{"formula": "O vacancy with 2 H atoms added near the interface between orthorhombic HfO2(100) and amorphous SiO2", "case": "located 0.3 Å inside the orthorhombic HfO2 layer from interface 1", "xc": "TASK", "remark": "one site in one model; shallow levels aren't counted; the passivant doesn't stay bonded at the defect; includes a wider rearrangement of the stack; its depth differs with its charge", "favored charge state at EF = EV of orthorhombic HfO2 [e]": 4, "most stable charge state for EF at the conduction band minimum of orthorhombic HfO2 [e]": 0.00}
{"formula": "a single Al adatom at an A step (with a square microfacet), with Sb in every second site of its edge, of Al(111)", "xc": "transition-state theory on r2SCAN+rVV10", "remark": "this method missed its lab check on barriers; the adatom is metastable, as it's lower once it enters or rearranges the surface; the added element's arrangement is assumed; the prefactor is assumed, and may be tenfold off; only a scale, as the barrier is under 3 kT", "single-path rate of adatom descent at the step via atomic exchange at 25 °C [s⁻¹]": 1.6e+12, "single-path rate of adatom descent at the step via atomic exchange at 100 °C [s⁻¹]": 1.8e+12, "single-path rate of adatom descent at the step via atomic exchange at 250 °C [s⁻¹]": 2.2e+12, "single-path rate of adatom descent at the step via atomic exchange at 400 °C [s⁻¹]": 2.5e+12}
{"formula": "ZrF4 (β polymorph), (100) surface", "case": "ligand transfer F* + TiBr4 → Br* + TiFBr3, which hands Br to a top Zr atom (originally bonded to 6 F), lateral cell area of 1.54 nm²", "xc": "RPBE//r2SCAN+rVV10", "remark": "not checked against measurements", "ΔE_ads before reaction (negative if bound) [eV]": 0.90, "overall reaction energy, separated reactants to separated products [eV]": 0.20, "reaction energy to the adsorbed products, referenced to the separated reactants, excluding desorption [eV]": 1.10, "energy to desorb the gaseous product [eV]": -0.90}
{"formula": "sinoite (Si2N2O)", "case": "P-H pair (P_{Si}–H_{i}), lowest-energy configuration for each charge state", "xc": "DD-r2SCAN", "remark": "not checked against measurements", "algebraically smallest eigenvalue of Pij, the elastic dipole tensor, in the 0 charge state (positive if the crystal expands) [eV]": -6.3, "second-largest principal component of the elastic dipole tensor for charge state 0 (positive if the defect expands the lattice) [eV]": -2.3, "P1 in the 0 charge state (elastic dipole principal values ordered P1 ≥ P2 ≥ P3, positive for dilatation of the crystal) [eV]": 3.1}
{"formula": "amorphous-phase Al2O3", "case": "one triplet O2 molecule, lowest-energy interstitial site of one cell, centre 1.65 Å from the nearest pristine host atom, shortest contact with the host O···Al 2.55 Å", "xc": "r2SCAN+rVV10", "remark": "not checked against measurements; a learned potential made the glass; bonds of the glass change; the search can miss sites where the gas takes an electron or reacts", "E_sol (vs. free gas, < 0 if bound) [eV]": 0.39, "zero-point correction to the dissolution energy [eV]": 0.05}
{"formula": "amorphous Al2O3 on amorphous InGaZnO4", "case": "Ga atom (bonded to 1 H at 1.70 Å and 4 O at 1.88 to 1.95 Å; bonded to the added H; 0.8 Å into the amorphous InGaZnO4 from the interface) at an O vacancy with added 2 H (charge +2; 1.7 Å into the amorphous InGaZnO4 from the interface) in a stack", "xc": "HSE06 ΔSCF", "remark": "atoms' shifts narrowly missed their lab check; one small model of the interface", "Ga 2p chemical shift relative to the same atom in the absence of the defect [eV]": 0.74}
{"formula": "cuprite Cu2O", "case": "Zn-vacancy pair (Zn_{Cu}–V_{O}), charge +1, atom: Zn with 1 O at 1.93 Å and 3 Cu at 2.46 to 2.48 Å, part of the defect", "xc": "r2SCAN ΔSCF", "remark": "such values missed their lab check, which had only other elements; less sure, as charge may have moved towards the hole", "Zn 2p core-level shift with respect to Zn_Cu in the +1 charge state [eV]": -0.29, "final-state contribution to the Zn 2p core-level shift relative to Zn on the Cu site in charge state +1 [eV]": -0.09}
{"formula": "bilayer-stepped 4H-SiC(0001), otherwise H-saturated", "case": "reaction SiH2Cl* + H* → SiH2* + HCl(g) (elimination from an adsorbed fragment; the group's Cl leaves with the other site's H, and its Si atom bonds to that site) at an atom of a step's edge and a top atom bonded to it (C-SiH2Cl and Si-H), 2.62 nm² slab cell", "xc": "RPBE//r2SCAN+rVV10", "remark": "not checked against measurements; the reference surface relaxed to a lower form", "energy barrier [eV]": 2.46}
{"formula": "amorphous-phase Al3O3N", "case": "reaction Al-N + HCl → Al-Cl + H-N of one molecule with one Al-N bond, one representative site: d(Al–N) = 1.89 Å, attacked Al neighbors 2 O + 2 N, leaving N neighbors 4 Al, ∠Al–N–Al = 95°, 105°, 127° from this bond", "xc": "r2SCAN+rVV10", "remark": "a learned potential made the glass; other bonds change too; the molecule falls apart with no barrier", "ΔZPE of reaction (vs. free molecule + bare glass) [eV]": 0.20}
{"formula": "α-cristobalite SiO2(101) with 4.9 single silanols per nm²", "case": "C atom (in C3NiO3; bonded to O and Ni; one of 3 alike) of the adsorbed product of the step Ni(CO)4 → Ni(CO)3* + CO, coverage 0.61 per nm²", "xc": "HSE06 ΔSCF on r2SCAN+rVV10 geometries", "remark": "not checked against measurements; the product may have lower forms; less sure, as electrons probably drifted into a level that the hole pulls down", "C 1s BE shift (ref. C bound to O and Ni in Ni(CO)4 gas) [eV]": -1.07}
{"formula": "Ru substituted for a single top-layer Si atom at the Si/Ti-terminated (131) face of C54-structured TiSi2", "case": "shortest axis a, longest axis c", "xc": "rev-vdW-DF2", "remark": "this method missed its lab check on pure metals", "E_f(Ru_Si) with respect to solid Ru and Si [eV]": 1.04, "segregation energy E_seg with respect to the same type of site at a depth of 4.6 Å (negative if this site is favoured) [eV]": -0.37}
{"formula": "(Zn, W)-codoped AlN in the rocksalt structure (12.5% and 4.17% of cation sites, respectively)", "case": "no applied stress, one SQS realization with cell contents Al40Zn6W2N48", "xc": "PBEsol", "remark": "not checked against measurements", "a lattice parameter [Å]": 4.101}
{"formula": "monoclinic ZrO2", "sg": "P2_1/c", "case": "Nb-vacancy pair (Nb_{Zr}–V_{O}), charge 0, spin 1/2, on the O site with 4 Zr at a mean 2.21 Å, about C1 symmetry, nucleus: Zr with 6 O at 2.07 to 2.22 Å, 3.39 Å from the atom with the most spin", "xc": "PBEsol on HSE06 geometries", "local spin population from Voronoi analysis [electrons]": 0.021}
{"formula": "RhSi", "sg": "Pnma", "case": "Os migration by the vacancy mechanism, on Rh's site, paired with a vacancy of Rh, axes b < a < c, rich limits set by the pure elements or spontaneous vacancies, ignoring other compounds", "xc": "r2SCAN", "remark": "this method missed its lab check; diffusion in real samples may be far faster", "activation energy of diffusion with equilibrium vacancies, Rh-rich [eV]": 6.05, "activation energy of diffusion with equilibrium vacancies, Si-rich [eV]": 4.36}
{"formula": "the aqueous cleavage of the Si-O bond of Si(SiH3)3-OH (a cluster model of silicon) by water", "case": "3 further explicit waters, in pure water, associative path", "xc": "LC-ωPBE-D3(BJ)/SMD//B3LYP-D4", "remark": "this method missed its lab check; the change with temperature is unreliable", "lg(k/s⁻¹) per bond from Eyring theory in pure H2O at 80 °C": -3.9, "lg(k/s⁻¹) per bond from Eyring theory in pure H2O at 160 °C": -2.5}
{"formula": "1T-HfS2", "sg": "P-3m1", "case": "Ni substitutional on Hf", "xc": "HSE06", "remark": "less sure for a partly filled d or f shell; a charge may not be stable; this method missed its lab check", "transition level ε(0/−) measured from the VBM [eV]": 0.50, "transition level ε(0/−) measured down from the CBM [eV]": 1.37, "transition level ε(−/2−) measured from the VBM [eV]": 0.66, "transition level ε(−/2−) measured down from the CBM [eV]": 1.20}